| Formula | Space group | System | Functional | Remark | Result |
|---|---|---|---|---|---|
| gaseous CFClBr2⁻ | - | doublet, anion of: dibromochlorofluoromethane | ωB97X-D3(BJ) | - | largest Br-C-Cl angle 111 degrees; smallest Br-C-F angle 104 degrees; largest Br-C-F angle 108 degrees; Cl-C-F angle 108 degrees |
| isolated neutral Zr–Ru diatomic system | - | lowest electronic state found, head-on collision, vs. center-of-mass energy | scalar-relativistic LDA | not checked against measurements | distance of closest approach (at 1000 eV) 0.669 Å; distance of closest approach (at 3000 eV) 0.4746 Å |
| germanium | Fd-3m, cubic | pulled along [100] under a steady isostatic pressure of 4 GPa, otherwise free to deform, stress and strain zeroed after pressurization | DFT (r2SCAN) | not checked against measurements | ideal tensile strength (first peak of the true stress) 20.6 GPa; engineering tensile strain at the peak stress 25 % |
| gaseous Mo(NMe2)2⁺ | - | quartet, cation of: bis(dimethylamido)molybdenum | r2SCAN-D4//ωB97X-D3(BJ) | the doublet is spin-contaminated, so the true gap may differ much | electronic energy of the doublet relative to the quartet 0.52 eV |
| CuHf₂Sb₃ | P-4m2, tetragonal | r2SCAN-optimized geometry | DFT (PBEsol) | - | product ρλ of resistivity and mean free path (constant mean free path, along a) 14.2 ×10⁻¹⁶ Ω m²; product ρλ of resistivity and mean free path (constant mean free path, along c) 32.1 ×10⁻¹⁶ Ω m²; product ρλ of resistivity and mean free path (constant mean free path, from the conductivity's mean over directions) 17.5 ×10⁻¹⁶ Ω m² |
| atomic F adsorbed on Si-terminated tetragonal MoSi2(112) | - | - | r2SCAN+rVV10//rev-vdW-DF2 | the same calculation in rev-vdW-DF2 missed its lab check | adsorption energy (negative if bound) -5.55 eV; formation energy (against HF(g) and H2(g)) -1.88 eV |
| lanthanum and tantalum co-doped HfO₂, antipolar orthorhombic phase (Pbca), at 6.25% and 6.25% of cation sites, respectively | - | zero stress, one Hf₂₈La₂Ta₂O₆₄ special quasirandom structure (SQS) | DFT (r2SCAN) | not checked against measurements | energy relative to the polar Pca21 phase -14.8 meV per formula unit |
| amorphous indium zinc oxide with an atomic In:Zn ratio of 1:5 | - | Zn atom (neighbours O at 1.94, 1.98 and 2.02 Å; H at 1.68 Å; nearest metal Zn at 2.97 Å; 1.68 Å from the defect) at interstitial H (charge 0; as H on metal; nearest metals Zn at 1.7 Å, Zn at 1.7 Å, In at 2.8 Å, Zn at 3.0 Å and In at 3.0 Å) | LAK on r2SCAN geometries | a learned potential made the glass; the structure isn't a minimum in HSE06; this form is never the stable one in HSE06 | net s spin on the atom (in its PAW sphere) -0.001 electrons; net p spin on the atom (in its PAW sphere) 0.007 electrons; net d spin on the atom (in its PAW sphere) 0.023 electrons |
| amorphous Si₃N₄ with one added Co atom | - | charge +1 e, most stable site in each amorphous cell, cell-averaged | DFT (r2SCAN) | this method missed its lab check; a learned potential made the glass; the guest binds to a flaw of the glass in some cells | distance from Co to its nearest atom 1.96 Å |
| aluminum nitride | - | K in an interstitial position | DFT (r2SCAN) | this charge state isn't settled | distance from the K atom to its nearest neighbour, N (charge +1) 2.17 Å; distance from the K atom to its nearest neighbour, N (charge -1) 2.24 Å |
| slab model of the orthorhombic Pca21 ZrO₂ (101) surface (free-standing, 8 cation layers) | - | polar axis [001], 3 × (O → NH) per side per 37 Å², surfaces named by the polarization before relaxation | r2SCAN+rVV10 | not checked against measurements; the film left that phase as it relaxed, and what it became depends on the search | mean cation Bader charge in cation layer 1 (counted from the polarization's positive face) 2.54 e; mean cation Bader charge in cation layer 2 (counted from the polarization's positive face) 2.60 e; mean cation Bader charge in cation layer 3 (counted from the polarization's positive face) 2.67 e; mean cation Bader charge in cation layer 4 (counted from the polarization's positive face) 2.68 e; mean cation Bader charge in cation layer 5 (counted from the polarization's positive face) 2.68 e; mean cation Bader charge in cation layer 6 (counted from the polarization's positive face) 2.67 e |
| silver | Fm-3m, cubic | suspended (110)-oriented film, 0.73 nm in thickness,, 5-layer slab at 300 K, current in the [1-10] direction | DFT (r2SCAN) | not checked against measurements | ballistic conductance per width (Fermi level shifted by -0.2 eV) 8.62 G₀/nm; ballistic conductance per width (Fermi level shifted by -0.1 eV) 8.76 G₀/nm; ballistic conductance per width (Fermi level shifted by +0.1 eV) 9.03 G₀/nm; ballistic conductance per width (Fermi level shifted by +0.2 eV) 9.15 G₀/nm |
| gallium nitride | - | Ge substitutional on N, spin magnetic moments of 2 and 3 μB in charge states +3 and +2, respectively | HISS | one charge is never the lowest (negative U); the same atoms are lower as another defect; the spin is unsure | mass-weighted displacement ΔQ between the charge states (+3/+2) 8.20 amu^½ Å; largest displacement of an atom between the charge states (+3/+2) 0.71 Å |
| zirconium nitride | Fm-3m, cubic | Ru substitutional on N | RPBE on r2SCAN geometries | not checked against measurements | solution energy (against bulk Ru and N2) 6.29 eV |
| [Ga(C₃H₃O₄)(H₂O)₅]2+ in water | - | octahedral, singlet, ligand bound by 1 carboxyl O, protonated at carboxyl O; ligand, in any protonation state: malonate | B3LYP-D4/C-PCM with no outer waters | - | bond length from Ga to the ligand's carboxyl O 1.931 Å; shortest bond length from Ga to water 1.996 Å; longest bond length from Ga to water 2.017 Å |
| amorphous mixed oxide of indium, gallium and zinc in the atomic proportions 4:1:1 | - | O atom (bonded to 4 In; 2.74 Å from the defect) at an O vacancy holding one H (charge -1; as H on metal; the missing O was bonded to 4 In; nearest metals In at 1.8 Å, In at 2.0 Å, In at 2.6 Å, In at 2.8 Å and In at 3.4 Å) | LAK on r2SCAN geometries | such values missed their lab check; a learned potential made the glass; it may ionize in a larger cell; metals trap two of the electrons, and in HSE06 such forms are almost never as stable as charge +1 | quadrupole coupling C_Q of ¹⁷O -3.30 MHz |
| dissociation of gaseous SnF(OH) into SnF and OH | - | - | r2SCAN-D4//ωB97X-D3(BJ) | not checked against measurements | bond dissociation energy at 0 K 4.07 eV |
| In2O3 (Ia-3) with Zr on 6.25% of the In sites (1.9×10²¹ cm⁻³) | - | periodic array of neutral dopants, site beside 6 O, at the undoped r2SCAN lattice, site symmetry 2, no spin-orbit coupling | HSE06 on r2SCAN geometries | this method missed its lab check; another form is close in energy, and other methods may prefer it | calculated change in the band gap on doping (between the host-like band edges) 0.052 eV |
| L12 Tl₃Y | - | r2SCAN-optimized geometry | LAK | - | product ρλ of resistivity and mean free path (constant mean free path) 11.8 ×10⁻¹⁶ Ω m² |
| silicon | - | Si-vacancy-assisted migration of Si-site Al, path: the lowest for long-range travel, charge 0 | DD-r2SCAN | the same calculation in r2SCAN missed its lab check | lowest principal value of the saddle's elastic dipole less the ground state's orientation average (positive if it expands the crystal) -7.8 eV; middle principal value of the saddle's elastic dipole less the ground state's orientation average (positive if it expands the crystal) 0.5 eV; highest principal value of the saddle's elastic dipole less the ground state's orientation average (positive if it expands the crystal) 12.8 eV |
| adsorbed Hf atom on Al/Hf-terminated HfAl(001) (CrB type) | - | bulk-truncated surface | DFT (r2SCAN) | this method missed its lab check on pure metals' adatoms; its lowest form is Hf on Al's site plus Al adatom; a lower path may exist; uses lower magnetic states in which it wasn't relaxed; this ideal face wouldn't be stable in equilibrium | migration barrier (across [100]) 2.44 eV; migration barrier counted from the lowest metastable state on its path (across [100]) 1.89 eV; saddle-point energy relative to the unreconstructed defect (across [100]) 1.16 eV |
| the reaction CH3CH(CH3)C(CH3)CH3* → CH3C(CH3)C(CH3)CH3* + H* on Ru(10-15) | - | - | r2SCAN+rVV10//rev-vdW-DF2 | the same calculation in rev-vdW-DF2 missed its lab check | activation barrier from the adsorbed reactant 0.04 eV |
| amorphous mixed oxide of indium, gallium and zinc in the atomic proportions 3:1:2 | - | O atom (bonded to 1 In and 3 Zn; 2.60 Å from the defect) at an O vacancy (charge +2; the missing O was bonded to 2 In and 2 Zn; nearest metals Zn at 1.9 Å, In at 2.2 Å, In at 2.3 Å, Zn at 2.5 Å and In at 3.6 Å) | HSE06 on r2SCAN geometries | such values missed their lab check; a learned potential made the glass | quadrupole coupling C_Q of ¹⁷O -1.94 MHz |
| gas-phase reaction MoCl5 + Si(OH)2(OSiH3)2 → Mo(OSi(OH)(OSiH3)2)Cl4 + HCl | - | second reactant: a molecular model of a geminal silanol; surface modeled: silica | transition-state theory with Eckart tunneling on r2SCAN-D4//ωB97X-D3(BJ) | not checked against measurements | log10 of the rate constant in cm³ molecule⁻¹ s⁻¹ (100 °C, high-pressure limit) -15.6; log10 of the rate constant in cm³ molecule⁻¹ s⁻¹ (200 °C, high-pressure limit) -15.9; log10 of the rate constant in cm³ molecule⁻¹ s⁻¹ (300 °C, high-pressure limit) -16.0; log10 of the rate constant in cm³ molecule⁻¹ s⁻¹ (400 °C, high-pressure limit) -16.1 |